Calculated properties

Within HSE06, wurtzite ZnO with Y on 8.33% of the cation sites and compensating vacancies on 4.17% of the cation sites (stress-free, one quasi-random Zn42Y4O48 cell, single domain) (remark: not checked against measurements) is found to have an elastic constant C11 of 173 GPa, an elastic constant C12 of 97 GPa, an elastic constant C13 of 82 GPa, an elastic constant C33 of 152 GPa and an elastic constant C44 of 38 GPa.

polar orthorhombic (Pca21) Hf₀.₅Zr₀.₅O₂ with Y on 12.5% of the cation sites and Nb on 12.5% of the cation sites (zero stress, single Hf₁₂Zr₁₂Y₄Nb₄O₆₄ SQS, single domain, axis 1 ∥ long axis, axis 3 ∥ P (fluorite reference)) was studied in r2SCAN+rVV10 (remark: not checked against measurements), where its elastic constant C11 equals 340 GPa, its elastic constant C22 equals 375 GPa, its elastic constant C33 equals 360 GPa, its elastic constant C23 equals 120 GPa, its elastic constant C13 equals 97 GPa and its elastic constant C12 equals 130 GPa.

wurtzite GaN with Li on 8.33% of the cation sites and Hf on 16.7% of the cation sites (stress-free, one quasi-random Ga36Hf8Li4N48 cell, single domain) was studied in r2SCAN+rVV10 (remark: not checked against measurements), where its elastic constant C11 equals 286 GPa, its elastic constant C12 equals 126 GPa, its elastic constant C13 equals 106 GPa, its elastic constant C33 equals 257 GPa and its elastic constant C44 equals 78 GPa.

wurtzite GaN:Ca (6.25% of cation sites) with compensating N vacancies (2.08% of N sites) (zero stress, single Ga₄₅Ca₃N₄₇ SQS, monodomain state) was studied in r2SCAN+rVV10 (remark: not checked against measurements), where its elastic constant C11 equals 308 GPa, its elastic constant C12 equals 120 GPa, its elastic constant C13 equals 95 GPa, its elastic constant C33 equals 332 GPa and its elastic constant C44 equals 82 GPa.

Within r2SCAN, wurtzite AlN with 8.33% Ga and 8.33% La on the cation sublattice (zero stress, single Al₄₀Ga₄La₄N₄₈ SQS, monodomain state) (remark: not checked against measurements) is found to have an elastic constant C11 of 333 GPa, an elastic constant C12 of 133 GPa, an elastic constant C13 of 106 GPa, an elastic constant C33 of 333 GPa and an elastic constant C44 of 92 GPa.

polar orthorhombic (Pca21) Hf0.5Zr0.5O2 with La on 3.12% of the cation sites, Gd on 3.12% of the cation sites and compensating vacancies on 1.56% of the O sites (stress-free, one quasi-random Hf15Zr15LaGdO63 cell, single domain, axis 1 the long one and 3 along the polarization as counted from fluorite) was studied in r2SCAN (remark: not checked against measurements), where its elastic constant C11 equals 351 GPa, its elastic constant C22 equals 369 GPa, its elastic constant C33 equals 370 GPa, its elastic constant C23 equals 120 GPa, its elastic constant C13 equals 105 GPa and its elastic constant C12 equals 135 GPa.

Within r2SCAN, wurtzite ZnO with 8.33% Na and 8.33% Ga on the cation sublattice (zero stress, single Zn₄₀Na₄Ga₄O₄₈ SQS, monodomain state) (remark: not checked against measurements) is found to have an elastic constant C11 of 192 GPa, an elastic constant C12 of 115 GPa, an elastic constant C13 of 100 GPa, an elastic constant C33 of 186 GPa and an elastic constant C44 of 37 GPa.

Within r2SCAN+rVV10, wz-GaN with a cation-site Lu concentration of 33.3% ((0001) film, -2% biaxial strain, one Ga₃₂Lu₁₆N₄₈ SQS, single-domain) (remark: not checked against measurements) is found to have an elastic constant C11 of 274 GPa, an elastic constant C12 of 147 GPa, an elastic constant C13 of 128 GPa, an elastic constant C33 of 264 GPa and an elastic constant C44 of 58 GPa.